formula  space group  theory  bulk modulus [GPa]
BaSrMgS₂I₂  No. 63  PET-OMat-S (machine-learned potential)  29
Rb₂NiCl₅  No. 107  HISS  12